Calculated properties

## Cr6N2PdPt [Fm-3m, no. 225], sheared by +6.75% between the [001] and [110] axes
DFT (r2SCAN) results
remark: doubtful
shear stress τ: 3.682 GPa